Computed values

a bilayer of GaSe-type GaInSe2 (Se-In-Ga-Se from the bottom) on GaSe-type GaInSe2 (Se-Ga-In-Se from the bottom) in AbbA AbbA stacking (sites lettered from the bottom, anions in capitals) was studied in rev-vdW-DF2 (remark: not checked against measurements; sensitive to the choice of valence shells), where its ΔE_stack w.r.t. AbbA BccB equals 74.67 meV per unit cell and its van der Waals gap (distance between facing atomic planes) equals 3.749 Å.
Within rev-vdW-DF2, a bilayer of GaSe-type In2SeTe (Se-In-In-Te from the bottom) midway between AbbA BccB and AbbA CaaC stacking (sites lettered from the bottom, anions in capitals) (remark: not checked against measurements; sensitive to the choice of valence shells) is found to have a ΔE_stack w.r.t. AbbA BccB of 25.46 meV per unit cell and a van der Waals gap (distance between facing atomic planes) of 3.262 Å.